{"formula": "VP2S6", "sg": "R3", "case": "2D sheet, 1 layer", "xc": "rVV10", "largest on-site spin moment [μB]": 1.167}
{"formula": "Al4CN2O", "sg": "I-42m", "case": "neutral N antisite on the C site, 40-atom cell, from the pure elements", "xc": "mBEEF", "remark": "doubtful: it includes the strain energy of another functional's geometry", "E_form [eV]": -1.21}